First-principles data

ωB97M-V//r²SCAN+rVV10 gives the ligand transfer Cl* + Zn(C2H5)2 → C2H5* + ZnCl(C2H5), which hands C2H5 to a top La atom (originally bonded to 8 Cl) on LaCl3(10-10) slab (1.96 nm² supercell) (remark: r2SCAN+rVV10 missed its lab check on barriers; a lower path may exist) a reaction barrier with respect to the adsorbed reactant of 1.51 eV, an ETS relative to the separated reactants of 0.53 eV, a reverse barrier from the adsorbed products of 0.55 eV and an overall energy barrier, desorption included (largest energy rise from any state to any later state) of 2.01 eV.
PBEsol + Landauer transport predicts that the Ni-decorated Σ3(112)/[1-10] STGB in fcc-Al (interstitial occupancy, solute areal density of 5.12×10¹⁴ cm⁻²) (remark: the same calculation in r2SCAN missed its lab check on pure metals' clean boundaries; may not be converged) has an excess specific resistance relative to the clean boundary of 0.214 fΩ m², a RA of 0.510 fΩ m², a mean electron reflection probability of 43.3 % and a Landauer conductance per unit area of 0.8480 ×10¹⁵ S/m².
DD-PBE0 on HSE06 geometries predicts that Ag on Zr's site in monoclinic ZrO2 (P21/c) (charge 0, spin 1/2, about C1 symmetry, nucleus: Zr with 7 O at 2.05 to 2.29 Å, 2.12 Å from the atom with the most spin) (remark: a lower, rearranged state exists; the isotropic part is numerically unsure by about 3 MHz; the isotropic part lacks core polarization) has a ⁹¹Zr Fermi contact term A_iso of 10.8 MHz.
r²SCAN on r²SCAN+rVV10 geometries predicts that a C atom (in C2H6InO3; bonded to 2 H, O and In) of the adsorbed product of the step O-InMe2* + O3 → O-InMe(CH2-OOOH)* (earlier: InMe3 binds at O-H and loses Me as CH4) on hydroxylated bixbyite In2O3(111), with 3.4 bridging OH per nm² (coverage 0.56 per nm²) (remark: the product may have lower forms) has a net Bader charge of the carbon atom in the ground state of 0.11 e, an atoms-in-molecules (AIM) charge on C with the core vacancy present and its charge counted of -0.66 e and an adsorbate Bader electron gain in the core-hole state (overstates charge transfer) of 0.19.
r²SCAN+rVV10 gives the reaction O-GaEt2* + H2O2 → O-GaEt(OEt)* + H2O (oxidant's insertion; following O-H* + GaEt3 → O-GaEt2* + C2H6; the grafted Ga is bonded to one O and one OH of the surface) on hydroxylated β-Ga2O3(010) with 5.8 terminal and 5.8 bridging OH/nm² (1.37 nm² supercell) (remark: a structure isn't fully relaxed) a zero-point energy correction to the activation energy from the adsorbed state of -0.11 eV and a ZPE correction to the apparent activation barrier, measured from the separated reactants of -0.02 eV.
r²SCAN+rVV10 predicts that the reaction Si-C + H2S → Si-SH + H-C of one molecule with one Si-C bond in amorphous Si42C10O64 cell representing H-free SiOC with 9 at.% C (attack at Si with 2 O and 2 C nearest neighbors, breaking a typical 1.89 Å bond to C, which has 4 Si neighbors and bond angles of 82°, 112° and 120° with that bond) (remark: the glass is a bond-switching model) has a zero-point shift in the energy of the molecular precursor state at the bond (free gas and empty glass as reference) of 0.04 eV, a transition-state ΔZPE with respect to the free molecule and the bare glass of 0.00 eV and a ZPVE contribution to the reaction energy ΔEr (w.r.t. the gas-phase reactant and guest-free glass) of 0.17 eV.
HSE06 gives a P_N-Be_i pair in wurtzite GaN (P6_3mc) (charge +1, spin 1/2, about Cs symmetry, nucleus: Ga with 4 N at 1.93 to 1.94 Å, 4.57 Å from the atom with the most spin) (remark: this charge is never the stable one) a ⁶⁹Ga quadrupole coupling constant of -4.26 MHz, an asymmetry parameter of the electric-field-gradient (EFG) tensor of 0.69, a spin density integrated over the atom's Voronoi cell of 0.008 electrons, a s-projected spin magnetization within the atom's PAW sphere of 0.003 electrons, an integrated p spin density inside the atomic PAW sphere of 0.003 electrons and a d contribution to the site's PAW-sphere spin magnetisation of 0.001 electrons.
r2SCAN gives an O atom (bonded to 4 Ga; to 3 Ga without the defect; 3.79 Å from the defect) at interstitial H (charge -1; as a hydroxyl; nearest metals Ga at 2.5 Å, In at 2.7 Å, Ga at 2.7 Å, Ga at 2.9 Å and Ga at 2.9 Å) in amorphous In-Ga oxide (In:Ga = 1:5) (remark: such values missed their lab check; a learned potential made the glass; metals trap two of the electrons, and in HSE06 such forms are almost never as stable as charge +1) a ¹⁷O NMR quadrupolar coupling parameter C_Q of 3.84 MHz and an EFG tensor asymmetry of 0.18.
transition-state theory on rev-vdW-DF2//r²SCAN+rVV10 predicts that the etch step CH2F2(g) → CH2F (on 1 Hf and 1 O) + F (on 2 Hf), with the surface's Hf-O parted (CH2F2 breaking its C-F bond) on bare monoclinic HfO2(001) (1.06 nm² cell) (remark: not checked against measurements; the surface is metastable, as it has a lower form) has a base-10 logarithm of the forward rate per unoccupied site in s⁻¹, from the gas at 1 Torr, 25 °C of -4.9, a base-10 logarithm of the forward rate per unoccupied site in s⁻¹, from the gas at 1 Torr, 250 °C of -2.2, a base-10 logarithm of the forward rate per unoccupied site in s⁻¹, from the gas at 1 Torr, 600 °C of -0.5, a log10 of the unimolecular rate constant in s⁻¹ at 25 °C, adsorbed state to transition state of -3.1, a log10 of the unimolecular rate constant in s⁻¹ at 250 °C, adsorbed state to transition state of 3.5 and a log10 of the unimolecular rate constant in s⁻¹ at 600 °C, adsorbed state to transition state of 7.1.
HSE06 gives a C_N-C_N pair in w-AlN (charge -1, spin 1/2, about Cs symmetry, nucleus: C with 4 Al at 1.91 to 1.97 Å, part of the defect and with the most spin) a ¹³C Fermi contact term a of 36.9 MHz, a ¹³C anisotropic hyperfine parameter b (A∥ = a + 2b) of 36.6 MHz, a spin density integrated over the atom's Voronoi cell of 0.385 electrons, a s-projected spin magnetization within the atom's PAW sphere of 0.012 electrons and an integrated p spin density inside the atomic PAW sphere of 0.209 electrons.
harmonic transition-state theory on RPBE//rev-vdW-DF2 gives the Rh(100) surface step *Rh(acac)2 → *Rh(CH3C(O)CHC(CH2)O)(acac) + *H (acac: acetylacetonate) a log10 kf(200 °C) in s⁻¹ of 11.0, a log10 kf(300 °C) in s⁻¹ of 11.3, a log10 kf(400 °C) in s⁻¹ of 11.5 and a log10(k_rev/s⁻¹) at 300 °C, per site at unit coverages of 7.0.
PBEsol at r²SCAN's lattice predicts that a F_O-Si_Hf pair in ordered Hf0.5Zr0.5O2 (Pc) (polar orthorhombic phase, Hf and Zr in alternate (001) planes, charge +1, at a 3-fold site of O, C1 symmetry, local vibrational mode: the 3rd highest of 3, mostly of atoms other than the defect's Si and F) (remark: its lab check passed, but had no case like this) has a harmonic frequency of 818 cm^-1.
r²SCAN + T-matrix and Boltzmann transport gives Mn on Al's site in AlSb (F-43m) (charge -1, 5 unpaired electrons, no free-carrier scattering, 1e20 defects/cm³) (remark: this method missed its lab check on dopants that give free carriers; leaves out scattering by the defect's spin or reorientation) a mean inverse phonon lifetime at 0.5 THz from the defect mass difference alone of 0.0037 ns⁻¹, a mean inverse phonon lifetime at 1 THz from the defect mass difference alone of 0.080 ns⁻¹, a mean inverse phonon lifetime at 1.5 THz from the defect mass difference alone of 1.0 ns⁻¹, a mean inverse phonon lifetime at 2 THz from the defect mass difference alone of 4.6 ns⁻¹ and a mean inverse phonon lifetime at 3 THz from the defect mass difference alone of 3.3 ns⁻¹.
r2SCAN predicts that an O atom (bonded to 2 In and 1 Ga; 3.82 Å from the defect) at interstitial H (charge +1; as a hydroxyl; nearest metals Zn at 2.4 Å, In at 2.7 Å, In at 2.7 Å, Zn at 2.9 Å and Zn at 3.0 Å) in In-Ga-Zn oxide (amorphous, 2:1:3 metal atomic ratio) (remark: such values missed their lab check; a learned potential made the glass) has a ¹⁷O NMR quadrupolar coupling parameter C_Q of 4.81 MHz and an EFG tensor asymmetry of 0.18.
PBE0-D3(BJ)/SMD//B3LYP-D4 with 12 explicit outer waters predicts that Ba(C6H5O2)(H2O)8+ = Ba(C6H4O2)(H2O)6 + 2 H2O + H+ (aqueous) (ligand, in any protonation state: catecholate) (remark: the same calculation in ωB97M-V/SMD missed its lab check; the method's mean absolute error on like measurements is 2.2 log units) has an acid ionization constant (pK_a) at 25 °C of 9.3.
optB88-vdW//rev-vdW-DF2 gives the reaction Ru(C2H5)Cp(CO)2* + O* → Ru(CH3CH)Cp(CO)2* + OH* on Ru(10-15) precovered with 5.9 O per nm² (supercell area of 1.69 nm²) (remark: the same calculation in rev-vdW-DF2 missed its lab check on clean surfaces' barriers; the layer rearranges into a higher form than its reference, and a lower one may exist; the search may have missed a lower arrangement of the layer; the clean surface's cell may differ in width; it binds differently on the clean surface) a ΔΔE_TS (covered − clean, each vs. gas phase) of 0.57 eV.